Computed values

| crystal | system | theory | remark | result |
|---|---|---|---|---|
| β-Si3N4(0001) with 6.0 Cl and 6.0 NH per nm² | etch step (*N)2SiCl2 + HF(g) → (*N)SiCl2F + *NH (HF breaking the Si-N back bond; once the site has reacted with 1 HCl; the site also has a dative bond to *NH2), 1.50 nm² cell | r2SCAN+rVV10 | includes the relief of any strain from the step before; other bonds change too | ZPE correction to the reaction energy (separated reactants → product) 0.11 eV |
| ZnO | Mo atom occupying a Zn lattice site, charge state +2, 2 unpaired electrons | r2SCAN | its structure depends on the supercell's size | Mo–O distance to the 3 nearest O neighbors 1.93 Å; interatomic distance r(Mo–O) to the 4th closest O atom 2.09 Å; interatomic distance r(Mo–O) to the 5th closest O atom 2.23 Å |
| a-HfO2 between two Ti3AlC(001) contacts | Al atom (bonded to 1 O at 1.84 Å and 8 Ti at 2.67 to 3.21 Å; bonded to the added O; 4.1 Å into the electrode from the electrode's outer plane) at interstitial O (4.0 Å into the electrode from the electrode's outer plane) in a stack | r2SCAN ΔSCF | atoms' shifts narrowly missed their lab check; one small model of the interface; the stack's own moments are left out | Al 2p CEBE (zero at E_F, scale calibrated to one measured line) 72.64 eV |
| (001) surface of monoclinic HfO2, hydroxylated with 7.6 bridging OH per nm² | reaction O-AlEt2* + H2O → O-AlEt(OH)* + C2H6 (co-reactant's ligand exchange; following O-H* + AlEt3 → O-AlEt2* + C2H6; the grafted Al is bonded to two O of the surface), lateral cell size 1.06 nm² | r2SCAN+rVV10 | - | saddle-point distance R(H···C) of the bond formed in the reaction 1.34 Å; saddle-point distance R(Al···O) of the bond formed in the reaction 2.78 Å; TS bond length of the scissile O-H bond 1.31 Å; TS bond length of the scissile Al-C bond 2.14 Å; lower limit of the transition-state imaginary vibrational frequency 919 cm-1 |
| isolated Au adatom at the A-type step (square microfacet) of Zr(0001) | - | RPBE | the same calculation in r2SCAN+rVV10 missed its lab check on barriers; the program warned about an electronic state; the slab's magnetism may be an artefact | terrace hopping barrier, upper terrace 0.168 eV; edge-diffusion activation barrier at the lower step edge (hop mechanism) 0.366 eV; descent saddle-point energy for the hop mechanism, relative to the upper-edge adsorption site 0.330 eV; saddle-point energy for hopping down the step relative to the terrace-diffusion saddle point 0.355 eV; E_a for step descent by exchange (initial state at the upper step edge) 0.506 eV; ESB for descent by exchange (descent transition state relative to terrace transition state) 0.531 eV |
| elementary step *CH3OH → *CH3O + *H on Ir(211) in the presence of 1.6 adsorbed MeCp per nm² | lateral cell area: 1.82 nm² | optB88-vdW//rev-vdW-DF2 | the same calculation in rev-vdW-DF2 missed its lab check on clean surfaces' barriers | activation energy from the adsorbed reactant 0.46 eV; E_a,rev (from separately adsorbed products) 1.19 eV |
| ZnSe (F-43m) with N on 1.56% of the Se sites (3.4×10²⁰ cm⁻³) | periodic array of neutral dopants, at the undoped r2SCAN lattice, no spin-orbit coupling | TASK on r2SCAN geometries | not checked against measurements | ΔE_V on doping (host-core aligned) 0.014 eV; unfolded spectral weight of the valence band maximum 97 %; nitrogen character of the valence band edge 2.2 %; doping-induced conduction band edge shift (aligned at the host cores) -0.088 eV; spectral weight retained by the conduction band edge 95 %; nitrogen character of the conduction band edge 1.8 % |
| AlH(CH3)(ads) → AlH(ads) + CH3(ads) on Ni2Al3(10-11) with Al termination | - | RPBE//rev-vdW-DF2 | this method puts whole depositions too far uphill | reaction energy relative to isolated adsorbed species, without coadsorbate interactions -0.02 eV |